Computed values

[LDA] polar orthorhombic (Pca21) ZrO2 with Mg on 3.12% of the cation sites and compensating vacancies on 1.56% of the O sites, (111) film at -1% biaxial strain, one quasi-random Zr31MgO63 cell, single domain, axis 1 the long one and 3 along the polarization as counted from fluorite (remark: not checked against measurements): piezoelectric constant e33 = -1.90 C/m², piezoelectric constant e31 = -0.89 C/m², piezoelectric constant e32 = -1.73 C/m², piezoelectric constant e15 = -0.14 C/m², piezoelectric constant e24 = 0.77 C/m²
[PBEsol] wurtzite AlN alloyed with Ca and Hf at 8.33% and 8.33% of the cation sites, respectively, (0001) film at +3% biaxial strain, one quasi-random Al40Ca4Hf4N48 cell, single domain (remark: not checked against measurements): piezoelectric constant e33 = 2.72 C/m², piezoelectric constant e31 = -0.56 C/m², piezoelectric constant e15 = -0.16 C/m², piezoelectric constant e31,f of a clamped film = -2.14 C/m²